Computed values

* alpha-cristobalite SiO<sub>2</sub> (101) surface carrying 4.9 × 10¹⁴ single silanols/cm², band of the symmetric C-H stretch of CH3 bonded to C (one mode per cell) at the reacting site after the step O-H* + Hf(MeCp)2Me(OMe) → O-Hf(MeCp)Me(OMe)* + MeCpH, 1.6 nm² cell: r²SCAN+rVV10 (remark: the product may have lower forms) average length of the stretching bonds 1.094 Å, Cartesian interatomic force constant along the bond 29.6 eV/Å²
* monoclinic HfO<sub>2</sub> in P2<sub>1</sub>/c, monoclinic, nearest-neighbor N<sub>i</sub>–Sn<sub>Hf</sub> pair, charge +1: r2SCAN net atomic charge from Bader analysis for one Hf atom 4.5 Å from the center of the defect 2.65 e